DFT results

With r2SCAN+rVV10, we obtain for the reaction Cl(g) + H* → HCl(g) (abstraction by a radical) at a surface Si atom on H-passivated Si(111) (1.15 nm² cell) (remark: a state is metallic, and so sensitive to the k-mesh; other bonds change too; the surface has already gained unpaired spins) a zero-point correction to the barrier height measured from the adsorbed reactants of -0.07 eV.